Computed values

compound, symmetry, system, functional, remark, result
O4 Si1 Sr2, "Fddd, No. 70", "(010) surface, t_film = 12.7 Å", HSE06 hybrid DFT, -, E_surf 1.1 J/m^2
C1 N1 Y4, "Imma, No. 74", "(110) surface, t_film = 10.0 Å", r2SCAN+rVV10+SOC, -, density of states within about 0.2 eV of the Fermi energy 0.740 states/eV per atom
Ru3PtPd2Si3, Pm, "neutral Pt vacancy, 36-atom cell", r2SCAN meta-GGA, -, density of states within about 0.4 eV of the Fermi energy 0.657 states/eV per atom
Ag2FeSnS4, Pmn21, -, r2SCAN meta-GGA, not the ground state, max. atomic spin moment m_s 3.326 Bohr magnetons
Co2NiCu2, I4mm, "(110) surface, 6.9 Å film", HISS, -, vacuum work function 4.1 eV
RhPoBr, C2/m, "sheet, 3 layers", HSE12, -, calculated minimum direct energy gap 2.009 eV
Al1 As1 In2 P2, "P3m1, No. 156", "neutral In vacancy defect (site 1 of 4), supercell size: 48 atoms", r2SCAN meta-GGA, -, average outward relaxation of the first-neighbor shell around the defect -0.320 Å; largest displacement magnitude among host-lattice atoms 0.346 Å
Pb1 Se6 Sn5, "C2/m, No. 12", -, DFT (PBEsol), -, mean atomic volume 27 Å³/atom
Ni6Sb, P4/mmm, "neutral Ni-on-Sb antisite, 28-atom cell, Sb-rich", DFT-LDA, doubtful: it includes the strain energy of another functional's geometry, formation enthalpy 2.5 eV
S1 Sb1 Ti2, "R3m, No. 160", "neutral O in an interstitial position, vs. pure elements, 52 atoms/cell", OFR2, doubtful: it includes the strain energy of another functional's geometry, formation enthalpy -2.1 eV
WMoSiGe3, Cm, "(010) surface, 9.8 Å film", HSEsol, -, calculated band-gap energy 0.0 eV
1T-HfTe2, "P-3m1, No. 164", "Ru substitutional on Hf, sublattice concentration 1/9", r2SCAN+rVV10, -, density of states within about 0.4 eV of the Fermi energy 0.310 states/eV per atom